Crystal; Symmetry; Method; Remark; Formation energy per atom [eV per atom]
TiPt2Ag; I4/mmm; BEEF-vdW; doubtful: it includes the strain energy of another functional's geometry; -0.54